First-principles data

With GGA-PBEsol, we obtain for the (100) surface plane of monoclinic NiCuO$_{2}$ [C2/m] (9.7 Å thick film) a surface energy of 0.79 J/m2.
Calculations on the (010) surface plane of monoclinic La$_{3}$NTeSe [P2$_{1}$/m] (4.2 Å thick film) with PET-OMAD-S (machine-learned potential) yield a surface energy of 0.68 J/m2.